First-principles data

Q: What does DFT (r2SCAN) give for NaBaNiH3 (P63/mmc)?
A: The quadrupole coupling size (Ba) is 85.6 MHz, the highest NQR line (Ba) is 42.8 MHz, the field gradient Vzz (Ni) is 16.9 ×10²¹ V/m², the field gradient's asymmetry (Ni) is 0.00, the quadrupole coupling size (Ni) is 66.3 MHz and the highest NQR line (Ni) is 33.2 MHz.